Formula  Space group  Case  Method  Remark  Result
the gas-phase reaction Pd(allyl)(hfac) → Pd(allyl) + hfac  -  hfac: hexafluoroacetylacetonato  ωB97M(2)//PBE0-D3(BJ)  not checked against measurements  bond dissociation enthalpy (BDE) at 298 K 438.6 kJ/mol
the reaction CHNH2* → CHNH* + H* on Mo/N-terminated β-Mo2N(001)  -  -  r²SCAN+rVV10//rev-vdW-DF2  not checked against measurements  ΔEr (each adsorbed species calculated separately) -0.59 eV
F-terminated amorphous Al2O3 (7.2 F nm⁻²)  -  C atom (bonded to 2 C and N) of intact adsorbed aniline, coverage = 0.90/nm2  r²SCAN ΔSCF on r²SCAN+rVV10 geometries  not checked against measurements; one small patch, and a learned potential made the glass; the surface is metastable, as it has a lower form; a bond of the surface opens  C 1s BE shift from C bonded to N and 2 C in aniline vapor 0.90 eV; initial-state part of the C 1s shift (relative to C bonded to N and 2 C in gaseous aniline) 1.75 eV; final-state (screening) part of the C 1s shift (relative to C bonded to N and 2 C in gaseous aniline) -0.85 eV
β-trisilicon tetranitride  -  tin substituting for silicon, in the q = 0 charge state  r2SCAN meta-GGA  -  average net Bader charge of 4 nitrogen atoms at a distance of 2.0 Å from the defect centre -2.09 e; Bader partial charge q on one nitrogen atom lying 3.0 Å from the defect center -2.31 e; average net Bader charge of 3 silicon atoms at a distance of 3.0 Å from the defect centre 3.09 e; average net Bader charge of 3 silicon atoms at a distance of 3.1 Å from the defect centre 3.09 e; average net Bader charge of 2 silicon atoms at a distance of 3.2 Å from the defect centre 3.09 e; Bader partial charge q on one nitrogen atom lying 3.3 Å from the defect center -2.31 e
the gas-phase dissociative electron attachment e⁻ + WCl5(NH2) → WCl5 + NH2⁻  -  -  PBE0-D3(BJ)//ωB97X-D3(BJ)  not checked against measurements  thermodynamic threshold (T = 0 K) 1.71 eV
amorphous indium zinc oxide with an atomic In:Zn ratio of 1:1  -  O atom (bonded to 4 In; 3.04 Å from the defect) at an O vacancy (charge +2; the missing O was bonded to 3 In and 2 Zn; nearest metals In at 2.0 Å, In at 2.4 Å, Zn at 2.5 Å, Zn at 2.7 Å and In at 2.7 Å)  LAK on r²SCAN geometries  such values missed their lab check; a learned potential made the glass  electric quadrupole coupling constant C_Q of the O-17 nucleus 1.63 MHz
HCN* → CN* + H* on Al/Rh-terminated RhAl(110)  -  -  RPBE//rev-vdW-DF2  -  barrier height from the adsorbed reactant to the transition state 0.63 eV; apparent activation energy relative to the gas-phase reactant 0.08 eV
the reaction Al(dmap)(CH3)* → Al(CH3)* + dmap* on Al/Ni-terminated NiAl(110)  -  dmap: 1-dimethylamino-2-propoxide  harmonic transition-state theory on RPBE//rev-vdW-DF2  no saddle was found on the path  decadic logarithm of the forward rate coefficient in s⁻¹ at 200 °C 3.8; decadic logarithm of the forward rate coefficient in s⁻¹ at 300 °C 5.7; decadic logarithm of the forward rate coefficient in s⁻¹ at 400 °C 7.0; log10 kb (s⁻¹ per site, unit coverages) at 300 °C 11.9
lone molybdenum adatom at a close-packed step on Mo(110) whose edge has ruthenium in every second site  -  -  r²SCAN+rVV10  this method missed its lab check on metal adatoms; the slab's magnetism may be an artefact; the added element's arrangement is assumed  adsorption energy at the step foot, relative to the free atom (negative = bound) -5.343 eV
amorphous InGaZnO4 of low density (5.24 g/cm³)  -  O atom (bonded to 3 In; 3.44 Å from the defect) at interstitial H (charge -1; as a hydroxyl; nearest metals Ga at 2.5 Å, In at 2.6 Å, In at 2.8 Å, In at 2.8 Å and In at 3.1 Å)  r2SCAN meta-GGA  such values missed their lab check; a learned potential made the glass; metals trap two of the electrons, and in HSE06 such forms are almost never as stable as charge +1  electric quadrupole coupling constant C_Q of the O-17 nucleus 5.30 MHz; asymmetry parameter of the nuclear quadrupole interaction 0.37
the gas-phase dissociation WCp(CO)2(NO) → WCp(CO)2 + NO  -  -  B2GP-PLYP-D3(BJ)//ωB97X-D3(BJ)  not checked against measurements; a ground state's spin is unsure  D_0 4.74 eV
hydroxylated TiO2(001) (anatase), 4.7 terminal OH nm⁻²  -  periodic surface cell, 1.28 nm² in area  HSE06//r²SCAN+rVV10  -  valence-band maximum (VBM) of the upper half-slab on the absolute vacuum scale -8.77 eV; conduction band minimum of the slab's upper half relative to vacuum -4.80 eV
Al7BN8  Cm  Y on Al's site, an ordered alloy, on the 4b site with 4 N neighbours at a mean 1.90 Å  r²SCAN with HSE06 band edges  the carriers may be the host's own; a charge may not be stable; less sure for a partly filled d or f shell; the host's gap may be too narrow  (0/-1) acceptor level above the valence band 4.57 eV; (0/-1) acceptor level below the conduction band 0.51 eV; (-1/-2) double acceptor level above the valence band 4.64 eV; (-1/-2) double acceptor level below the conduction band 0.45 eV
diamond cubic elemental silicon  Fd-3m, no. 227  substitutional tin atom adjacent to hydrogen in an interstitial position, spin state with total moment 0 μB for defect charge +1 and 1 μB for defect charge 0, metastable form of the defect at charge +1  HSE06 hybrid DFT  one charge is never the lowest (negative U); such barriers missed their lab check, and real ones can be far lower  classical hole trapping barrier from configuration-coordinate potential energy curves, defect charge 0 before capture 0.00 eV; Marcus hole-capture barrier, q = 0 0.00 eV
electron-induced dipolar dissociation of gaseous SnCl2(NH2)2 into SnCl2(NH2)⁺ and NH2⁻  -  -  PBE0-D3(BJ)//ωB97X-D3(BJ)  not checked against measurements  thermodynamic threshold (T = 0 K) 10.39 eV
splitting of adsorbed cyclo[CH(SiCl3)CHCHCHCH] into surface-bound cyclopentadienyl and SiCl3 on the silicon-terminated (210) face of TiSi (lattice constants b < c < a)  -  -  r²SCAN+rVV10//rev-vdW-DF2  the same calculation in rev-vdW-DF2 missed its lab check  barrier height from the adsorbed reactant to the transition state 0.92 eV; apparent activation energy relative to the gas-phase reactant -0.11 eV
CH3NCH2 adsorbed on Si-terminated MnP-type RhSi(011) (axes b < a < c)  -  -  detailed balance with unit sticking on rev-vdW-DF2  this method missed its lab check on binding energies  log10(kd/s⁻¹) for desorption at 200 °C 1.9; log10(kd/s⁻¹) for desorption at 300 °C 4.4; log10(kd/s⁻¹) for desorption at 400 °C 6.2
an isolated pair of neutral Mg and P atoms  -  lowest electronic state found, relative to the separate atoms  scalar-relativistic Hartree-Fock  not checked against measurements  pair interaction energy at an interatomic distance of 0.9 Å 72.17 eV; pair interaction energy at an interatomic distance of 1 Å 49.74 eV; pair interaction energy at an interatomic distance of 1.1 Å 35.54 eV; pair interaction energy at an interatomic distance of 1.2 Å 26.01 eV; pair interaction energy at an interatomic distance of 1.3 Å 19.27 eV; pair interaction energy at an interatomic distance of 1.4 Å 14.31 eV
RuAl  Pm-3m  Li on Ru's site  RPBE on r²SCAN geometries  not checked against measurements  Li impurity formation energy, referenced to bulk Li and bulk Ru 0.51 eV
third TS in the Si-Ge bond-breaking reaction between H2F3⁻(aq) and the SiGe model cluster SiH2(GeH3)-GeH3  -  3 further explicit waters, etchant at 1 mol/L, associative path; at this point: 4 H transfers  B3LYP-D4/C-PCM  -  internuclear distance of the scissile Si–Ge bond to the leaving group 3.681 Å; imag. freq. (abs. value) 1140 cm-1
the aqueous cleavage of the Sn-O bond of Sn(OH)3-OSn(OH)2CH3 (a cluster model of a tin-oxo resist) by H3PO4  -  3 further explicit waters, etchant at 1 mol/L, an alternative to the lowest path found, a path on which the metal first binds the new group  LC-ωPBE-D3(BJ)/SMD//B3LYP-D4  this method missed its lab check; rough, as a constrained structure stands in for a saddle; the metal has fewer neighbors than in many solids, so may react far more easily than its film; the metal may hold too few waters; ωB97M-V's barriers on metals are below measured ones; forms with a further bridge, which can be much lower, were left out  Gibbs energy of activation at 25 °C taken as the largest increase from the reactants or any preceding minimum 50.7 kJ/mol
amorphous In-Zn oxide (In:Zn = 2:1)  -  In atom (bonded to 5 O at 2.06 to 2.23 Å), defect-free, quenched sample 2  r²SCAN with semicore states  such values missed their lab check, which had only other elements; a learned potential made the glass  QCC C_Q for In-115 265 MHz
gas-phase silylation reaction SiH(CH3)3 + SiH4 → CH3SiH(CH3)SiH3 + CH4  -  -  PBE0-D3(BJ)//ωB97X-D3(BJ)  not checked against measurements  ΔH_rxn at 298 K -6.1 kJ/mol
β-Ga2O3 (C2/m) with Ta on 4.17% of the Ga sites (1.6×10²¹ cm⁻³)  -  periodic array of neutral dopants, site beside 6 O, at the undoped r2SCAN lattice, no spin-orbit coupling  TASK on r²SCAN geometries  not checked against measurements; dopant states pin the Fermi level, so the carrier count is an estimate  rigid-band Fermi level above the CBM of the pristine host at the same electron density 1.088 eV; rigid-band DOS at EF of the host at the same n-type carrier concentration 2e+21 per eV per cm³